Computed values

We ran DFT (r2SCAN) on InHgCs3TeS3 (P21/c, No. 14) and found that its magnetic moment per atom is 0.00 μB per atom.
When Y2NiRhSi2 (yttrium nickel rhodium silicide) (Pmc21, No. 26) is calculated with DFT (r2SCAN), the bulk modulus B is 124 GPa.
When LiCs2Ge3As (R3m, No. 160) is calculated with hybrid DFT (HSE06), the computed VBM–CBM gap is 1.79 eV.
We ran r2SCAN+rVV10 on BaLa3Sb3 (barium lanthanum antimonide) (R3c, No. 161) (remark: the magnetic order is undecided) and found that its largest local moment is 0.08 μB, its saturation magnetic polarisation Js is 0.03 T, its magnitude of the spin polarisation of the Fermi-level density of states is 1 % and its energy of the lowest non-ferromagnetic order relative to the ferromagnetic state is 0.0 meV per magnetic atom.
When the (010) surface plane of Pd3B (palladium boride) (Pnma, No. 62) (slab: large) is calculated with DFT (r2SCAN), the r²SCAN adsorption energy of H is -0.29 eV, the r²SCAN adsorption energy of S is -0.94 eV and the difference in adsorption energies (H minus S) at the r²SCAN level is 0.65 eV.
When Lu2O7C2 (P42/m, No. 84) is calculated with r2SCAN+rVV10, the formation energy from the elements is -2.54 eV atom⁻¹.
We ran DFT (LDA) on ZrTaC2 (zirconium tantalum carbide) (R-3m, No. 166) and found that its bulk modulus B is 302 GPa.
We ran r2SCAN+U on Co3Mn2O8 (cobalt manganese oxide) (Imm2, No. 44) and found that its average volume per atom is 10.2 A^3/atom.
When Ta2Ba5O9I2 (P63/mmc, No. 194) is calculated with DFT (r2SCAN), the crystal density is 5.74 g/cc, the energy relative to competing phases is -21 meV atom⁻¹ and the atomisation energy per atom is 6.09 eV atom⁻¹.
When Ti2TaPbC2 (titanium tantalum lead carbide) (P63/mmc, No. 194) is calculated with DFT (r2SCAN), the modulus of rigidity (G) is 97 GPa and the Young modulus is 243 GPa.
When the (212) surface plane of Ni2Cu2Zn3Ge (nickel copper zinc germanide) (Pmmn, No. 59) is calculated with DFT (r2SCAN) (remark: on (212), next to Ni), the r2SCAN H2* dissociation barrier is 0.06 eV and the transition-state (TS) energy for H2 splitting at the r2SCAN level is -0.11 eV.
We ran DFT-PBEsol on Ba2Cu2Ga (Immm) and found that its magnetic moment per atom is 0.00 μB per atom.
When ε-Bi2O3 is calculated with hybrid DFT (HSE06), the computed minimum vertical gap between the valence and conduction bands is 3.26 eV. Experiment gives Bi2O3 (β, tetragonal, P-421c) a band gap of 2.58 eV.
When the La-Ni-Ru compound LaNiRu (Imma, No. 74) is calculated with DFT-PBEsol, the magnetic moment per atom is 0.00 μB per atom.
We ran r2SCAN+rVV10 on Mg8Hg3TcTe12 (P1) and found that its modulus of rigidity (G) is 12 GPa and its Young modulus is 33 GPa.
When the (10-10) surface plane of Ca2La3Ge3 (calcium lanthanum germanide) (P63/mcm, No. 193) is calculated with DFT (r2SCAN), the surface energy σ is 0.90 J m-2.
We ran r2SCAN+rVV10 on the (100) surface plane of Se5S (C2, No. 5) and found that its valence band maximum below the vacuum level is 5.40 eV.
We ran DFT (r2SCAN) on AgBi2O6 (C2/m) and found that its magnetic moment per atom is 0.00 μB per atom.
When Sn2GeWSe5 (Pc, No. 7) is calculated with HSE06+D3, the magnetic moment per atom is 0.00 μB per atom.
We ran DFT (r2SCAN) on Sc6Ni13Pt3Si7 (scandium nickel platinum silicide) (R3m, No. 160) and found that its formation energy from the elements is -0.82 eV atom⁻¹.
When Ga5Al3GeO14 (P1) is calculated with DFT (r2SCAN), the magnetic moment per atom is 0.00 μB per atom.
We ran DFT (r2SCAN) on ordered CoGe0.5Si1.5 (R-3m, No. 166) and found that its average volume per atom is 13.0 A^3/atom.
When the (210) surface plane of V-W compound VW (Fd-3m, No. 227) is calculated with DFT (r2SCAN), the E_vac − EF is 4.19 eV.
We ran the study of adsorption in HSE06 (starting from r2SCAN's structures) on the (010) surface plane of Sc5SiSb4 (Cmcm, No. 63) (remark: on one of two sides that nearly tie) and found that its HSE06-calculated oxygen adsorption energy ΔE_O is -0.25 eV.
We ran DFT (r2SCAN) on SnRu2Zr3LaBaSe (P4/nmm, No. 129) and found that its modulus of rigidity (G) is 40 GPa and its Young modulus is 101 GPa.
When Al3O4F (Cmcm, No. 63) is calculated with DFT (r2SCAN), the computed minimum vertical gap between the valence and conduction bands is 5.82 eV.
We ran DFT (r2SCAN) on the (110) surface of Lu2InSi2 (Pbam) and found that its E_vac − EF is 3.70 eV.
We ran HSEsol on Hg8Cu16PbSi7Te32 (P-42m, No. 111) and found that its computed VBM–CBM gap is 0.53 eV.
We ran DD-RSH-CAM with spin-orbit coupling on AlZnSiN3 (I-42d, No. 122) and found that its computed VBM–CBM gap is 5.25 eV.
We ran DFT (r2SCAN) on the (110) surface plane of Pd-Mn-Sn compound Pd2MnSn (Fm-3m, No. 225) (remark: on (110), next to Mn and Pd) and found that its dissociative chemisorption energy of H2S with fragments on neighbouring sites at the r²SCAN level is -1.47 eV.
When Mn3(AsO4)2 (P21/c) is calculated with r2SCAN+U, the modulus of rigidity (G) is 32 GPa and the Young modulus is 83 GPa.
When FeNaRbCsF6 (F-43m, No. 216) is calculated with r2SCAN+U, the bulk modulus B is 45 GPa.